DFT results

At the PET-OMat-S (machine-learned potential) level, LaFeSn3 [I4mm] shows a Voigt–Reuss–Hill shear modulus of 30.63 GPa, an aggregate Young's modulus Y (VRH) of 79.80 GPa, an elastic stiffness constant C11 of 122.0 GPa, an elastic stiffness constant C12 of 31.35 GPa, an elastic stiffness constant C13 of 48.84 GPa and an elastic stiffness constant C33 of 103.7 GPa.
According to PET-MAD-S 1.6 (machine-learned potential), Pd2As3N [P21] has a Voigt–Reuss–Hill shear modulus of 48.62 GPa, an aggregate Young's modulus Y (VRH) of 128.0 GPa, a maximum zone-centre vibrational frequency of the computational cell of 600.0 1/cm, an enthalpy of mixing ΔH_mix from the Pa-3 end members PdN2 and PdAs2 of 202.9 meV/atom, a Voigt-Reuss-Hill Poisson ratio ν_VRH of 0.316 and a longitudinal sound speed in the polycrystalline material of 4.865 km s⁻¹.
According to Stillinger-Weber (force field), CdHg2Se3 [Cc] has a Voigt–Reuss–Hill shear modulus of 22.48 GPa, an aggregate Young's modulus Y (VRH) of 58.97 GPa, a Voigt-Reuss-Hill Poisson ratio ν_VRH of 0.312, a longitudinal sound speed in the polycrystalline material of 3.329 km s⁻¹, a transverse wave speed c_T in a polycrystalline solid of 1.740 km s⁻¹ and a Debye temperature from elastic constants of 190.9 K.
According to PET-MAD-S 1.6 (machine-learned potential), Zr2AuB2 [Cmmm] has a Voigt–Reuss–Hill shear modulus of 91.79 GPa, an aggregate Young's modulus Y (VRH) of 229.1 GPa, a Voigt-Reuss-Hill Poisson ratio ν_VRH of 0.248, a longitudinal sound speed in the polycrystalline material of 5.398 km s⁻¹, a transverse wave speed c_T in a polycrystalline solid of 3.125 km s⁻¹ and a Debye temperature from elastic constants of 426.7 K.
According to MACE-MPA-0 (machine-learned potential), Mg2Zn4GeO8 [I4/mmm] has a Voigt–Reuss–Hill shear modulus of 64.79 GPa, an aggregate Young's modulus Y (VRH) of 168.7 GPa, a maximum zone-centre vibrational frequency of the computational cell of 551.4 1/cm, an enthalpy of mixing ΔH_mix from the Fm-3m end members Mg6GeO8 and Zn6GeO8 of -6.519 meV/atom, a Voigt-Reuss-Hill Poisson ratio ν_VRH of 0.302 and a longitudinal sound speed in the polycrystalline material of 6.548 km s⁻¹.
At the SevenNet-l3i5 (machine-learned potential) level, Sr2AgAuBi2 [P-4m2] shows a Voigt–Reuss–Hill shear modulus of 4.19 GPa, an aggregate Young's modulus Y (VRH) of 12.18 GPa, an enthalpy of mixing ΔH_mix from the F-43m end members SrAuBi and SrAgBi of -11.40 meV/atom, a Voigt-Reuss-Hill Poisson ratio ν_VRH of 0.454, a longitudinal sound speed in the polycrystalline material of 2.498 km s⁻¹ and a transverse wave speed c_T in a polycrystalline solid of 0.723 km s⁻¹.
According to PET-OMat-S (machine-learned potential), Ca2RuCuZn6 [C2/m] has a Voigt–Reuss–Hill shear modulus of 14.70 GPa, an aggregate Young's modulus Y (VRH) of 40.58 GPa, a maximum zone-centre vibrational frequency of the computational cell of 303.0 1/cm, a Voigt-Reuss-Hill Poisson ratio ν_VRH of 0.380, a longitudinal sound speed in the polycrystalline material of 3.842 km s⁻¹ and a transverse wave speed c_T in a polycrystalline solid of 1.689 km s⁻¹.
According to GGA-PBEsol, RbKMg2Bi2 [P4mm] has a Voigt–Reuss–Hill shear modulus of 12.72 GPa, an aggregate Young's modulus Y (VRH) of 31.61 GPa, an elastic stiffness constant C11 of 48.29 GPa, an elastic stiffness constant C12 of 7.33 GPa, an elastic stiffness constant C13 of 11.87 GPa and an elastic stiffness constant C33 of 28.60 GPa.
At the r²SCAN+D3(BJ) level, HfZr2S6 [P-31m] shows a Voigt–Reuss–Hill shear modulus of 26.62 GPa, an aggregate Young's modulus Y (VRH) of 64.99 GPa, an elastic stiffness constant C11 of 147.2 GPa, an elastic stiffness constant C12 of 28.87 GPa, an elastic stiffness constant C13 of 8.55 GPa and an elastic stiffness constant C33 of 38.58 GPa.
According to MACE-MPA-0 (machine-learned potential), IrIn2BiO8 [Cmmm] (remark: not the ground state) has a Voigt–Reuss–Hill shear modulus of 58.14 GPa, an aggregate Young's modulus Y (VRH) of 152.6 GPa, a Voigt-Reuss-Hill Poisson ratio ν_VRH of 0.313, a longitudinal sound speed in the polycrystalline material of 5.186 km s⁻¹, a transverse wave speed c_T in a polycrystalline solid of 2.708 km s⁻¹ and a Debye temperature from elastic constants of 381.2 K.
According to PET-OMAD-S (machine-learned potential), YAuAgAl [F-43m] has a Voigt–Reuss–Hill shear modulus of 7.81 GPa, an aggregate Young's modulus Y (VRH) of 22.82 GPa, an elastic stiffness constant C11 of 112.7 GPa, an elastic stiffness constant C12 of 87.23 GPa, an elastic stiffness constant C44 of 5.57 GPa and a Voigt-Reuss-Hill Poisson ratio ν_VRH of 0.460.
At the PET-OMat-S (machine-learned potential) level, ordered Hf0.75Zr0.25RuCo4 [P-43m] shows a Voigt–Reuss–Hill shear modulus of 72.07 GPa, an aggregate Young's modulus Y (VRH) of 192.3 GPa, a maximum zone-centre vibrational frequency of the computational cell of 348.5 1/cm, an enthalpy of mixing ΔH_mix from the F-43m end members ZrRuCo4 and HfRuCo4 of -0.148 meV/atom, a Voigt-Reuss-Hill Poisson ratio ν_VRH of 0.334 and a longitudinal sound speed in the polycrystalline material of 5.223 km s⁻¹.